Simulation summary

| Crystal | Symmetry | System | Theory | Volume that one added Ni atom takes up [Å³] | Change of the cell's net moment with one Ni atom added [μB] |
|---|---|---|---|---|---|
| rhombohedral AlInO₂ | R3̄m | nickel at an interstitial site | GGA-PBEsol | 18.1 | 0.00 |